Calculated properties

r2SCAN+rVV10 predicts that the reaction N-Zr(C5H5)(NMe2)2* + NH3 + NH3 → N-Zr(C5H5)(NH2)(NMe2)* + HNMe2 + NH3 (co-reactant's ligand exchange; following N-H* + ZrCp(NMe2)3 → N-Zr(C5H5)(NMe2)2* + HNMe2; the grafted Zr is bonded to one NH of the surface) on β-Si3N4(0001) with 6.0 NH2 and 6.0 NH per nm² (1.50 nm² cell) has a H-N distance at the transition state (a bond that the reaction forms, shorter of two) of 1.11 Å, a H-N distance at the transition state (a bond that the reaction forms, longer of two) of 1.44 Å, a Zr-N distance at the transition state (a bond that the reaction forms) of 2.32 Å, a N-H distance at the transition state (a bond that the reaction breaks, shorter of two) of 1.19 Å, a N-H distance at the transition state (a bond that the reaction breaks, longer of two) of 1.58 Å and a Zr-N distance at the transition state (a bond that the reaction breaks) of 2.39 Å.